monoclinic SrCoAs2O7 in P2_1/c was studied in r²SCAN+U, where its average QTAIM atomic volume of Sr equals 17.1 Å³, its average QTAIM atomic volume of Co equals 10.8 Å³, its average QTAIM atomic volume of As equals 7.5 Å³ and its average QTAIM atomic volume of O equals 15.5 Å³.
Within r²SCAN+rVV10, rhombohedral Na3YbCl6 in R3 is found to have an average QTAIM atomic volume of Na of 9.2 Å³, an average QTAIM atomic volume of Yb of 13.7 Å³ and an average QTAIM atomic volume of Cl of 34.3 Å³.
Within DFT-r2SCAN, trigonal CaY3Mg8 in P3m1 is found to have an average QTAIM atomic volume of Ca of 17.1 Å³, an average QTAIM atomic volume of Y of 24.3 Å³ and an average QTAIM atomic volume of Mg of 26.8 Å³.
rhombohedral Au4Zn3 in R-3 was studied in DFT-r2SCAN, where its average QTAIM atomic volume of Au equals 19.5 Å³ and its average QTAIM atomic volume of Zn equals 11.3 Å³.
monoclinic Zr2Nb3Ge4 in P2_1/c was studied in DFT-r2SCAN, where its average QTAIM atomic volume of Zr equals 15.2 Å³, its average QTAIM atomic volume of Nb equals 15.6 Å³ and its average QTAIM atomic volume of Ge equals 20.2 Å³.
Within DFT-r2SCAN, defect chalcopyrite ZnGa2Se4 in I-4 is found to have an average QTAIM atomic volume of Zn of 14.8 Å³, an average QTAIM atomic volume of Ga of 14.6 Å³ and an average QTAIM atomic volume of Se of 31.4 Å³.
monoclinic LiGd2OsO6 in P2_1/c was studied in DFT-r2SCAN, where its average QTAIM atomic volume of Li equals 2.9 Å³, its average QTAIM atomic volume of Gd equals 14.0 Å³, its average QTAIM atomic volume of Os equals 10.4 Å³ and its average QTAIM atomic volume of O equals 12.5 Å³.
Within r²SCAN+rVV10, LiYPaSe4 in Imma is found to have an average QTAIM atomic volume of Li of 4.3 Å³, an average QTAIM atomic volume of Y of 15.1 Å³, an average QTAIM atomic volume of Pa of 21.3 Å³ and an average QTAIM atomic volume of Se of 39.6 Å³.